{"formula": "cubic indium arsenide (InAs)", "sg": "F-43m", "case": "[111] tensile deformation with full transverse and shear relaxation", "xc": "r2SCAN", "length of the most stretched In–As bond at 12.5% tensile strain [Å]": 2.889, "length of the most stretched In–As bond at 15% tensile strain [Å]": 2.974, "length of the most stretched In–As bond at 16.4% tensile strain [Å]": 3.031, "length of the most stretched In–As bond at 17.5% tensile strain [Å]": 3.076, "length of the most stretched In–As bond at 18.8% tensile strain [Å]": 3.141, "length of the most stretched In–As bond at 20% tensile strain [Å]": 3.207}